DFT results

1. trigonal AlBNP in P3m1, No. 156, (11-20) facet, 9.5-Å-thick slab: DFT-PBEsol (remark: doubtful: it includes the strain energy of another functional's geometry) surface energy per unit area 1.42 J/m2
2. rutile MnF2 in P42/mnm: DFT (r2SCAN) (remark: not the ground state) maximum local spin moment 4.534 μ_B [experimental value: ordered moment = 5 μB (rutile, for Mn)]
3. marcasite FeTe2 in Pnnm, (110) surface, 11.9 Å film: DFT (r2SCAN) (remark: doubtful: it includes the strain energy of another functional's geometry) surface energy per unit area 1.04 J/m2
4. tetragonal Zr2N in P42/mnm, No. 136, (001) facet, 8.2-Å-thick slab: PET-MAD-S 1.6 (machine-learned potential) surface energy per unit area 2.35 J/m2